[r2SCAN meta-GGA] Zr2CuAl8 (P4/mmm): theoretical bandgap = 0.00 eV
[r2SCAN meta-GGA] Ta6Mo5Pt (Immm): theoretical bandgap = 0.00 eV
[HSE06 hybrid DFT] Sr3Ti2TaO9 (P-3m1): theoretical bandgap = 0.00 eV
[HSE06 hybrid DFT] TlSn(SO4)2 (R-3): theoretical bandgap = 1.37 eV